formula; space group; system; method; remark; result
a-Ta2O5 (4.7 OH/nm²); -; "tetrakis(dimethylamido)hafnium adsorbed on a full inhibitor layer of (dimethylamino)trimethylsilane (bound by SiMe3(NMe2) + H* → SiC3H9* + C2H7N; 3.9 per nm²), in-plane cell area 1.27 nm²"; r2SCAN+rVV10; "not checked against measurements; one patch of a glass that a learned potential made; the slab has a lower form"; non-dissociative adsorption energy (negative if bound) -0.69 eV
MgSiO3 with an amorphous structure; -; reaction Si-O + NH3 → Si-NH2 + H-O of one molecule with one Si-O bond, at a typical Si–O–Si linkage of 125°, breaking bond 1.63 Å, target Si bonded to 4 O, leaving O to 2 Si; r2SCAN+rVV10; "barely checked against measurements; a learned potential made the glass; other bonds change too; probably about 0.2 eV too low, to judge by coupled cluster on molecules; the search is unsure in glasses with a metal"; E(TS) − E(free molecule) − E(empty glass) 2.75 eV
reaction cyclo[CH2CH2CH2CHCH2CH2CHCH]* → cod* + H* on Si-terminated PtSi(011) (axes b < a < c); -; cod: 1,5-cyclooctadiene; r2SCAN+rVV10//rev-vdW-DF2; the same calculation in rev-vdW-DF2 missed its lab check; reaction barrier measured from the adsorbed reactant 1.95 eV
electron-induced loss of a singly charged hydrogen cation from gas-phase CF3CH2CF3 leaving neutral CF3CHCF3 and 2 free electrons; -; parent molecule: 1,1,1,3,3,3-hexafluoropropane; r2SCAN-D4//ωB97X-D3(BJ); -; thermodynamic threshold (T = 0 K) 17.84 eV
bare monoclinic WO3(001) substrate; -; ordered monolayer of the thiol C4H10S (R-SH → RS* + H*, R = butyl, H* on a surface anion); r2SCAN+rVV10 on rev-vdW-DF2 geometries; "not checked against measurements; a small difference, which magnifies errors; at one density or more, protons moved, so the layer isn't quite the equation's product"; grafting energy per additional molecule between grafting densities of 1.84 and 3.69 nm⁻² (negative = favourable) -1.2 eV
zinc-blende AlP; F-43m; Cl on P's site, charge +2, no free-carrier scattering, 1e20 defects/cm³; HSE06 (partly with r2SCAN force constants) + T-matrix and Boltzmann transport; "the same calculation in r2SCAN missed its lab check on dopants that give free carriers; the defect's scattering is probably a little low"; "phonon thermal conductivity at 200 K 70.9 W/mK; phonon thermal conductivity at 400 K 39.6 W/mK; phonon thermal conductivity at 600 K 27.8 W/mK"
gas-phase dissociation TaCl(NMe2)⁻ → Ta(NMe2) + Cl⁻; -; -; ωB97M-V//ωB97X-D3(BJ); "not checked against measurements; a ground state's spin is unsure"; dissociation energy at 0 K 2.18 eV
dried amorphous SiO2, with strained, exposed Si and 1.4 free OH per nm²; -; "C atom (in C4H8O; bonded to 3 H and C) of reacted butanal (inserted into a surface Si-O bond), coverage 0.69 per nm²"; PBEsol ΔSCF on r2SCAN+rVV10 geometries; "not checked against measurements; one small patch, and a learned potential made the glass; the surface is metastable, as it has a lower form; other products may be lower"; core-level C 1s binding-energy shift (relative to C bonded to 3 H and C in gaseous butanal) -0.57 eV
glassy InGaZnO4; -; "In atom (with a share of the trapped electrons; neighbours O at 2.10, 2.18 and 2.29 Å; nearest metal Ga at 2.64 Å; 1.36 Å from the defect) at an O vacancy (charge 0; the missing O was bonded to 1 In, 1 Ga and 1 Zn; nearest metals In at 1.4 Å, Ga at 1.6 Å, Zn at 2.3 Å, Zn at 2.8 Å and Zn at 3.0 Å)"; LAK ΔSCF on r2SCAN geometries; "not checked against measurements; a learned potential made the glass"; In 3d XPS binding energy shift vs. the mean over In atoms in the defect-free film 0.21 eV
charge-compensated Sr-doped tetragonal HfO2 (P42/nmc) with Sr on 3.12% of cation sites and vacancies on 1.56% of O sites; -; in-plane lattice fixed to the polar phase's (001) plane at -2% biaxial strain, most stable orientation of this phase, one Hf31SrO63 special quasirandom structure; r²SCAN; "not checked against measurements; the tetragonal cell is distorted, and is tetragonal only on average"; direction-averaged optical permittivity 4.67
In-Ga-Zn oxide (amorphous, 3:1:2 metal atomic ratio); -; O atom (bonded to 4 In at 2.08 to 2.28 Å), quenched sample no. 5, free of defects; r²SCAN; "such values missed their lab check; a learned potential made the glass"; "electric quadrupole coupling constant C_Q of the O-17 nucleus 2.82 MHz; EFG tensor asymmetry 0.46"
the reaction CF2* → CF* + F* on Rh(111); -; -; harmonic transition-state theory on RPBE//rev-vdW-DF2; -; "200 °C forward rate constant, log10(k/s⁻¹) 8.5; 300 °C forward rate constant, log10(k/s⁻¹) 9.2; 400 °C forward rate constant, log10(k/s⁻¹) 9.8; lg(k_rev/s⁻¹) at 300 °C, site-normalised, unit coverages 3.9"
electron-induced dipolar dissociation of gaseous RuI4 into I⁻ and RuI3⁺; -; -; B2GP-PLYP-D3(BJ)//ωB97X-D3(BJ); "not checked against measurements; a ground state's spin is unsure"; thermodynamic threshold (T = 0 K) 7.59 eV
SiCl4 on clean GaSb(110); -; undissociated, 0.63 molecules/nm²; ωB97M-V//r2SCAN+rVV10; the same calculation in r2SCAN+rVV10 missed its lab check; electronic adsorption energy ΔE_ads, exothermic negative -0.56 eV
Te-doped Ge (Fd-3m, 3.12 at.% substitutional Te, 1.4×10²¹ cm⁻³); -; periodically repeated neutral dopants, lattice constants fixed at the undoped r2SCAN values, no SOC, L-point conduction band edge; TASK on r2SCAN geometries; not checked against measurements; "VBM shift upon doping, with host-core alignment -0.198 eV; valence-band-edge spectral weight after doping 96 %; Te character at the top of the valence band 4.7 %; ΔE_CBM (doped minus undoped, host cores aligned) -0.213 eV; CBM spectral weight 96 %; percentage contribution of tellurium to the conduction band minimum (CBM) 3.6 %"
calcium-doped wurtzite ZnO (50% of cation sites); -; zero pressure, one Zn24Ca24O48 SQS; r²SCAN; the same calculation in HSE06 missed its lab check; calculated E_gap (counting any defect levels) 2.42 eV